Calculated properties

WC predicts that B$_4$As$_3$P (space group No. 186) (remark: doubtful: it includes the strain energy of another functional's geometry) has an excess enthalpy over a mechanical mixture of P63mc BP and P63mc BAs of 5.615 meV/atom.